Ba2O12Os2PbSn in C2 by vdW-DF2 → density of states within about 0.4 eV of the Fermi level 0.455 states/eV per atom, spin polarisation near the Fermi level 36.14 %, largest spin moment on one atom 0.672 μB
Cu4NiS7Si2 in P1, point defect Ga_{Si}, 1 in 4 by DFT (PBEsol) → density of states within about 0.4 eV of the Fermi level 0.485 states/eV per atom, spin polarisation near the Fermi level -11.47 %, net spin moment of the cell 2.054 μB, largest spin moment on one atom 0.657 μB
Ga5Mg2 in I4/mmm, point defect In_{Mg}, 1 in 12 by AM05 → density of states within about 0.4 eV of the Fermi level 0.272 states/eV per atom
Al2I2La3 in P-1 by hybrid DFT (HSE06) → density of states within about 0.4 eV of the Fermi level 0.461 states/eV per atom
Ba2AgAu4Sb3 in C222, Pt substituting for Au (site 3 of 3), 1 in 12 by r²SCAN+SOC → density of states within about 0.4 eV of the Fermi level 0.297 states/eV per atom
Cu3Au-type MnPt3 by DFT (PBEsol) → density of states within about 0.4 eV of the Fermi level 0.841 states/eV per atom, spin polarisation near the Fermi level 37.93 %, largest spin moment on one atom 3.768 μB [expt.: ordered moment = 3.6 μB (Cu3Au type, for Mn, 77 K, neutron diffraction and magnetization)]
monoclinic BaIrO3 in C2/m, Au substituting for Ir (site 4 of 4), 1 in 6 by DFT (PBEsol) → density of states within about 0.4 eV of the Fermi level 0.501 states/eV per atom, spin polarisation near the Fermi level -5.03 %, net spin moment of the cell 1.72 μB, largest spin moment on one atom 0.386 μB
PbRh6Sn in Cmmm by hybrid DFT (HSE06) → density of states within about 0.4 eV of the Fermi level 0.762 states/eV per atom, shear modulus (Hill average) 70.58 GPa, Young's modulus (Hill average) 191.2 GPa, highest zone-centre vibration of the computed cell 224.0 cm⁻¹, energy of mixing from Rh3Sn and Rh3Pb in the I4/mmm structure 1.176 meV/atom, Poisson's ratio (Hill average) 0.355
Zr3NO in R-3 by DFT (r2SCAN) → density of states within about 0.4 eV of the Fermi level 0.414 states/eV per atom
ScZn2 in P63/mmc, In substituting for Zn (6-fold site), 1 in 24 by optB88-vdW → density of states within about 0.4 eV of the Fermi level 0.880 states/eV per atom
CuGa2Pd3 in C2/c by DFT (r2SCAN) → density of states within about 0.4 eV of the Fermi level 0.254 states/eV per atom
V2CSi in P63/mmc, neutral Si-on-V antisite, 32-atom cell by DFT (PBEsol) → density of states within about 0.4 eV of the Fermi level 0.627 states/eV per atom
CoAl3 in P42/mnm by hybrid DFT (HSE06) → density of states within about 0.4 eV of the Fermi level 0.199 states/eV per atom
GaPtZr4 in I422 by r²SCAN+SOC → density of states within about 0.4 eV of the Fermi level 0.989 states/eV per atom
Ag2CaF8Ir in P2/m, point defect v_{Ag}^×, 36-atom cell by r²SCAN+D3(BJ)-ATM → density of states within about 0.4 eV of the Fermi level 0.321 states/eV per atom, spin polarisation near the Fermi level -60.70 %, net spin moment of the cell 3.999 μB, largest spin moment on one atom 0.575 μB
As2CdGe in Cm by DFT (r2SCAN) → density of states within about 0.4 eV of the Fermi level 0.253 states/eV per atom